Calculations on AgNCO [Cmcm] with r2SCAN+D4 yield a formation energy of 0.34 eV per atom.
With PBEsol, we obtain for tetragonal ZnAgCdPt [P4mm] a phonon-limited resistivity at 300 K of 7.1 μΩ cm.
Calculations on monoclinic ZrS2 [P2_1/m] with PET-OMAD-S (machine-learned potential) yield a volume of 19.5 Å³ per atom.
With HSE06, we obtain for cubic Na2RbAs [Fm-3m] an electron effective mass of 0.10 electron masses.
With SevenNet-l3i5+D3(BJ) (machine-learned potential), we obtain for monoclinic RhBiI6 [C2] (under uniaxial strain of -2.25% in the [100] direction, other dimensions fixed) (remark: without LO-TO splitting) a highest zone-center phonon of 166 cm⁻¹.
Calculations on orthorhombic La2Se3 [Pnma] with r2SCAN+SOC yield a volume of 28.4 Å³ per atom.
Calculations on trigonal W3V2CN4 [P3m1] with AM05 (remark: doubtful: it includes the strain energy of another functional's geometry) yield a formation energy of -0.85 eV per atom.
Calculations on rhombohedral ZnMgSr2 [R3m] with LDA (remark: doubtful: it relaxed to a cell whose proportions differ from the given one's by over 8%) yield a volume of 34.6 Å³ per atom.
Calculations on tetragonal Al2ZnCuY [I4mm] with HSE06 yield a formation energy of -0.46 eV per atom.
With TM, we obtain for monoclinic VTiSi2 [P2/m] a density of states within about 0.2 eV of the Fermi level of 0.690 states/eV per atom and a mean Fermi velocity of 3.570 10⁵ m/s.
With AM05+U+SOC, we obtain for cubic PbCuCs2F6 [Fm-3m] a calculated band gap of 0.00 eV.
Calculations on SiGe3O8 [P-4] (+1.2% biaxial strain in the (001) plane) with r2SCAN yield an energy relative to the unstrained cell of 0.529 meV/atom and a mean in-plane stress, positive in tension of 0.453 GPa.
Calculations on cubic TiPbF6 [Fm-3m] with HSE06 yield a calculated band gap of 5.41 eV.
With SG4, we obtain for hexagonal Al3Pd2Sr [P6/mmm] (remark: without LO-TO splitting) a highest zone-center phonon of 388 cm⁻¹.
With LDA, we obtain for tetragonal Ga2ZrSi [P4/mmm] (constrained to the ZrGa2Al lattice) (remark: doubtful) a mean Fermi velocity of 6.150 10⁵ m/s.
Calculations on SrGaH5 [P21] (on the lattice of BaGaH5) with DD-RSH-CAM yield a calculated band gap of 5.06 eV.
Calculations on monoclinic Ag4SiGeTe6 [Cm] with BLYP (remark: doubtful: it includes the strain energy of another functional's geometry) yield a formation energy of -0.10 eV per atom.
Calculations on orthorhombic GaAuZr2 [Pmmm] with HSE06 yield a lowest optical phonon at the zone centre (negative if imaginary) of 97.84 cm⁻¹.
Calculations on tetragonal AlAu6Mo [P4/mmm] with PBEsol (remark: not the ground state) yield a transverse speed of sound in a polycrystal of 1.266 km/s and an elastic Debye temperature of 167.4 K.
With PET-MAD-S 1.6 (machine-learned potential), we obtain for monoclinic Ca4Cu2SbAsBi2 [Cm] a bulk modulus of 41 GPa.
With HSE06+BSE, we obtain for CaHfSiO5 [C2/c] a binding energy of the lowest direct exciton of 1.020 eV, an energy of the lowest bright exciton of 5.758 eV and a refractive index at 589 nm with excitons of 1.917.
With HSE06, we obtain for K2SrGeCl6 [R3] a calculated band gap of 4.93 eV.
With optB88-vdW, we obtain for trigonal In4B2As3Sb3 [P3m1] (constrained to the Ga4B2As3Sb3 lattice) a density of states within about 0.4 eV of the Fermi level of 0.223 states/eV per atom.
With r2SCAN+D3(BJ), we obtain for orthorhombic AuC2N3 [Cmcm] (remark: doubtful) a mean distance from the Au site to its 2 nearest neighbours of 1.957 Å.